Computed values

formula; system; theory; remark; result
amorphous HfO2 film on a monolayer of MoS2; mean line of the regular O atoms inside the amorphous HfO2 in a stack; PBEsol on HSE06+D3(BJ) geometries; one small model of the interface; site-to-site standard deviation of the initial-state O 1s binding energy shift 0.26 eV
amorphous Ta2O5 between TiN(001) electrodes with 5.2 more O per nm²; mean line of the regular O atoms 3 to 5.5 Å from the metal in the amorphous Ta2O5 in a stack; PBEsol on r2SCAN geometries; one small model of the interface; site-to-site standard deviation of the initial-state O 1s binding energy shift 0.34 eV
a-InGaZnO4 model prepared by cooling at 270 K/ps; 96 O atoms, quenched structure 7, no defects; DFT (r2SCAN); "not checked against measurements; a learned potential made the glass"; "standard deviation of per-atom O 1s binding-energy shifts in the initial-state approximation 0.34 eV; min. O 1s ΔE_B (initial state, vs. mean) -0.72 eV; maximum initial-state O 1s binding-energy shift relative to the mean over these atoms 0.70 eV"
non-crystalline In–Ga–Zn oxide with [In]:[Ga]:[Zn] = 5:1:6; 90 O atoms, quenched structure 1, no defects; DFT (r2SCAN); "not checked against measurements; a learned potential made the glass"; "standard deviation of per-atom O 1s binding-energy shifts in the initial-state approximation 0.33 eV; min. O 1s ΔE_B (initial state, vs. mean) -0.67 eV; maximum initial-state O 1s binding-energy shift relative to the mean over these atoms 1.07 eV"
SiO2 on Si(001) (model 4); mean line of the regular O atoms inside the amorphous SiO2 in a stack; PBEsol on HSE06 geometries; one small model of the interface; site-to-site standard deviation of the initial-state O 1s binding energy shift 0.14 eV
Al2O3 on GaN(0001); mean line of the regular O atoms inside the amorphous Al2O3 in a stack; PBEsol on HSE06 geometries; "one small model of the interface; the glass has partly ordered"; site-to-site standard deviation of the initial-state O 1s binding energy shift 0.40 eV
a-La2O3 on a-SiO2; mean line of the regular O atoms inside the amorphous SiO2 in a stack; PBEsol on HSE06 geometries; one small model of the interface; site-to-site standard deviation of the initial-state O 1s binding energy shift 0.13 eV
amorphous In-Ga-Zn oxide (In:Ga:Zn = 2:2:1); 98 O atoms, defect-free, quenched sample 3; DFT (r2SCAN); "not checked against measurements; a learned potential made the glass"; "standard deviation of per-atom O 1s binding-energy shifts in the initial-state approximation 0.33 eV; min. O 1s ΔE_B (initial state, vs. mean) -0.82 eV; maximum initial-state O 1s binding-energy shift relative to the mean over these atoms 0.97 eV"